r²SCAN + SOC run on K₂SeO₄ in Fddd, #70 finished: bandgap (r2SCAN, SOC included) = 4.61 eV